a Si dangling bond (backed by two O and one Si) near the interface of SiO2 on Si0.75Ge0.25(110) strained to Si, 1.4 Å into the amorphous SiO2 from interface 1, total charge 0, reaction: Si• + H2S → Si-SH + H | HSE06 (remark: one path at one site in one model; the bonds that change differ from those named; the released atom ends up bonded, not free; an end point may not be fully relaxed; not checked against measurements) | ΔEFS vs. DB⁰ + H2S(g): -0.47 eV